a shorted capacitor of polar (Pca21) Hf0.5Zr0.5O2 (111) between Rh(111) electrodes, 6 cation planes thick, ordered alloy, fcc Rh strained to fit the film, abrupt single-domain model, polarization counted from cubic fluorite, with 1/2 O added and 1/2 H added for each outermost cation at its top interface, polarized toward the top interface; PBEsol with a finer k-mesh on r²SCAN+rVV10 geometries (remark: not checked against measurements; includes any change in the interface's reconstruction); energy change from the stoichiometric interface relative to O2 and H2 at 0 K, uncorrected -2.77 eV per OH added
IrO2/o-Hf0.5Zr0.5O2/IrO2 stack in short circuit ((001)-oriented Pca2_1 film, O-terminated (100) electrodes), 8 cation planes thick, ordered alloy, rutile IrO2 strained to fit the film, abrupt single-domain model, polarization counted from cubic fluorite, with 1/2 O added and 1/2 H added for each outermost cation at its top interface, polarized away from the top interface; r²SCAN+rVV10 (remark: not checked against measurements; the reference film became distorted at an interface; includes any change in the interface's reconstruction); energy change from the stoichiometric interface relative to O2 and H2 at 0 K, uncorrected -0.85 eV per OH added
a shorted capacitor of polar (Pca21) Hf0.5Zr0.5O2 (001) between Si-ended CoSi2(001) electrodes, 8 cation planes thick, ordered alloy, fluorite-type CoSi2 strained to fit the film, abrupt single-domain model, polarization counted from cubic fluorite, with 1/2 O added and 1/2 H added for each outermost cation at its top interface, polarized toward the top interface; LDA on r²SCAN+rVV10 geometries (remark: not checked against measurements; the electrode is strained by up to 5.1%; an electrode reconstructed; includes any change in the interface's reconstruction); energy change from the stoichiometric interface relative to O2 and H2 at 0 K, uncorrected -4.43 eV per OH added